{"compound": "adsorbate-free Co(0001) surface", "system": "ordered monolayer of the thiol C11H24OS (R-SH → RS* + ½ H2, R = 11-hydroxyundecyl), 5.44 molecules/nm², 2 per cell", "method": "r2SCAN+rVV10 on rev-vdW-DF2 geometries", "remark": "not checked against measurements; uncertain by about 0.2 μB", "change in the ferromagnetic slab's spin moment on coating [μB per molecule]": 0.0}